{"formula": "gas-phase ligand exchange WOF4 + Al(N(CH3)2)3 → WO(N(CH3)2)F3 + Al(N(CH3)2)2F", "xc": "ωB97X-D3(BJ)", "W-F distance (reacting bond in the first reactant) [Å]": 1.85, "W-F Mayer bond order (reacting bond in the first reactant)": 1.02, "Hirshfeld charge on the W in the first reactant [e]": 1.01, "Al-N distance (reacting bond in the second reactant) [Å]": 1.78, "Al-N Mayer bond order (reacting bond in the second reactant)": 1.11, "Hirshfeld charge on the Al in the second reactant [e]": 0.58}